Calculated properties

compound  symmetry  system  functional  remark  result
alpha-Al2O3  R-3c  interstitial Rh, in its lowest form at each charge  HSE06  not checked against measurements  relaxation volume for q = +2, E_F at the VBM 16.6 Å3; V_rel (q = +2, E_F = CBM) 33.0 Å3
rutile GeO2  P42/mnm  Rh on Ge's site, in its lowest form at each charge  HSE06  not checked against measurements  relaxation volume for q = -1, E_F at the VBM 5.2 Å3; V_rel (q = -1, E_F = CBM) -3.3 Å3; strain derivative of the defect formation energy, dE_f/dε, for biaxial tension in the (001) plane, q = -1, E_F at the VBM -64 meV/%; slope of defect formation energy vs. tensile strain, uniaxial stress along [100], charge -1, Fermi level at the valence band edge -18 meV/%